DFT results

Compound	Space group	Theory	Surface energy σ [J/m2]
MnCoRhAs (110) surface	F4̄3m, cubic	r²SCAN	1.29